compound	symmetry	method	energy relative to the C2/m structure [meV/atom]
hexagonal LiO (lithium peroxide)	#187	PBEsol	9.56